Task: estimate the ωB97M-V//ωB97X-D3(BJ) result for gaseous As(SMe)3 (name: tris(methanethiolato)arsine).
Answer: S 3p share of the orbital emptied by vertical ionization 68 %, As 4p share of the orbital emptied by vertical ionization 18 %, As 4s share of the orbital emptied by vertical ionization 7 % and root-mean-square radius of the orbital emptied by vertical ionization 2.3 Å